First-principles data

When a Ga atom (bonded to 4 O; 3.53 Å from the defect) at an O vacancy holding one H (charge -1; as H on metal; the missing O was bonded to 2 Ga and 1 Zn; nearest metals Ga at 1.6 Å, Zn at 2.0 Å, Ga at 2.9 Å, Zn at 3.0 Å and Zn at 3.3 Å) in amorphous gallium zinc oxide with an atomic Ga:Zn ratio of 1:5 is calculated with r²SCAN (remark: such values missed their lab check; a learned potential made the glass; metals trap two of the electrons, and in HSE06 such forms are almost never as stable as charge +1), the quadrupole coupling C_Q of ⁷¹Ga is -17.3 MHz and the field-gradient asymmetry η is 0.73.